| crystal | case | method | remark | reverse activation energy relative to the separately adsorbed products [eV] |
|---|---|---|---|---|
| H2* → 2 H* on Cp-precovered Ir(211) (2.2 Cp/nm²) | cell cross-section 1.82 nm^2 | optB88-vdW//rev-vdW-DF2 | the same calculation in rev-vdW-DF2 missed its lab check on clean surfaces' barriers; the saddle is mainly another motion than the bond's breaking | 1.12 |
| the reaction CH3CH2OH* → CH3CH2O* + H* on Ru(0001) precovered with 1.9 (MeCp) per nm² | 1.59 nm² cell | RPBE//rev-vdW-DF2 | - | 1.18 |
| C2H2(ads) → 2 CH(ads) on Mo3Si(110) (Si-terminated) with a preadsorbed Si coverage of 17.7 nm⁻² | cell cross-section 1.35 nm^2 | RPBE//rev-vdW-DF2 | the surface itself rearranges; an adsorbed state may be short-lived; the search may have missed a lower arrangement of the layer; the barrier may be too low, as DFT didn't follow the whole path | 1.98 |
| SiH2Cl2* dissociation to SiHCl2* and H* on the Ni/Si-terminated NiSi(111) surface at a preadsorbed Cl coverage of 6.9 nm⁻² | cell cross-section 1.16 nm^2 | optB88-vdW//rev-vdW-DF2 | the same calculation in rev-vdW-DF2 missed its lab check on clean surfaces' barriers; the layer rearranges into a higher form than its reference, and a lower one may exist | 0.50 |